Calculated properties

Compound & Symmetry & Case & Functional & Remark & Result & experimental value \\
\hline
BaAl$_2$ZrO$_6$ & P$\bar{3}$m1, no. 164 & - & GGA-PBEsol & - & compression modulus 148 GPa & - \\
H & P6$_3$/mmc, no. 194 & at 4 GPa & sX-LDA & - & calculated smallest direct gap 7.927 eV & H2 (solid, P63/mmc) at ambient pressure: optical gap = 11.1 eV (solid hydrogen, absorption edge, approximate) \\
ZrScAg$_2$Ga$_2$ & C2/m, no. 12 & - & r²SCAN & - & ρ 7.388 g/cm³; average nearest-neighbour interatomic distance 2.725 Å; Sc–neighbour distance averaged over the 14 closest atoms 3.074 Å; Zr–neighbour distance averaged over the 14 closest atoms 3.040 Å & - \\
spinel CdIn2O4 & Fd-3m & - & GGA-PBEsol & doubtful & ε$_s$ 11.3 & - \\